According to PET-OMat-S (machine-learned potential), AgAuZr4 (P4/mmm) has a volume of 21 Å³ per atom.